Computed values

Compound  Symmetry  System  Functional  Remark  Result
monoclinic ZrO2  P21/c  Ti on Zr's site, net spin 2 μB at charge +2 and 1 μB at charge +1  HISS  the same atoms are lower as another defect  configuration-coordinate difference ΔQ between the q = +2 and q = +1 equilibrium geometries 2.79 amu^½ Å; ΔR_max between charge states +2 and +1 0.17 Å
clean m-HfO2(-111)  -  ligand transfer O* + GeF4 → O-GeF3* + F*, which hands F to a top Hf atom (originally bonded to 6 O), 1.31 nm² slab cell  r²SCAN+rVV10  not checked against measurements; a higher saddle may lie on the way; the saddle covers only a later part of the step; the saddle covers only part of the step  reverse activation energy 0.00 eV
In_6 cluster on the clean distorted cubic TaN(100) surface  -  best structure from the search, no reaction with the substrate  r²SCAN+rVV10  this method missed its lab check; the slab's magnetism may be an artefact; a soft, vacancy-free slab, unlike the real crystal  binding energy per atom relative to isolated adatoms (positive = bound) 0.29 eV; E_detach (one atom to an isolated adatom) 0.51 eV; E_b = (E_slab + n E_atom − E_cluster/slab)/n 2.75 eV; splitting energy into 4-atom + 2-atom adsorbed clusters 0.58 eV; splitting energy into 3-atom + 3-atom adsorbed clusters 0.31 eV
hexagonal La2O3  P-3m1, No. 164  (Zr_La + Y_La) complex, charge -1, atom: O with 1 Zr at 2.16 Å, 1 Y at 2.21 Å and 2 La at 2.42 Å, 2.2 Å from the defect  r²SCAN ΔSCF  such values missed their lab check  O 1s BE shift referenced to the same crystallographic site in the pristine host -0.03 eV; O 1s core-level binding energy shift relative to the average over O sites in the perfect crystal 0.10 eV; initial-state contribution to the O 1s core-level shift relative to the same site in the perfect crystal -0.02 eV; final-state term of the O 1s CLS (referenced to the equivalent site in the defect-free bulk) -0.01 eV
the reaction Hf(NH)Br4* → HfBr4* + NH* on Hf/N-terminated HfN(100)  -  -  RPBE//rev-vdW-DF2  the saddle has no imaginary mode on a rigid slab; the barrier may be too low, as DFT didn't follow the whole path  forward activation barrier from the adsorbed reactant 2.09 eV
LaCl3 (10-10)  -  reaction La* + 3 Cl* + 2 CH3SH(g) → La vacancy + LaCl(SCH3)2(g) + 2 HCl(g) at a top La atom (originally bonded to 8 Cl), 1.96 nm² slab cell  RPBE//r²SCAN+rVV10  r2SCAN+rVV10 missed its lab check on which materials etch  net reaction energy per atom removed 3.99 eV
InGaZnO4  P2/m  Al on Ga's site next to interstitial O, with its cations ordered, net spin 0 μB at charge +2 and 1 μB at charge +1  HISS  from an extrapolated curve; such values missed their lab check  energy released on relaxing charge state +2 from the equilibrium geometry of charge state +1 to its own 3.07 eV; energy released on relaxing charge state +1 from the equilibrium geometry of charge state +2 to its own 5.03 eV
N2H4(ads) → NH2NH(ads) + H(ads) on the Rh(100) surface  -  -  harmonic transition-state theory on optB88-vdW//rev-vdW-DF2  the same calculation in rev-vdW-DF2 missed its lab check on barriers  lg(k_fwd/s⁻¹) at 200 °C 6.4; lg(k_fwd/s⁻¹) at 300 °C 7.5; lg(k_fwd/s⁻¹) at 400 °C 8.4; log10 of the reverse rate constant in s⁻¹ at 300 °C, per site at unit coverages 3.3; log10 of the fraction of gas-phase collisions with the surface that lead to reaction at 300 °C 0.0